First-principles data

r2SCAN meta-GGA predicts that the Heusler Co2ZrAl(100) surface (a half layer of Co termination above ZrAl) has an outer atoms move out from slab middle (Co) of -0.25 Å.

r2SCAN meta-GGA gives the Ag3SbF12(110) surface (space group P-1) (F termination above F and 2 F) an outer atoms move out from slab middle (F) of -0.06 Å.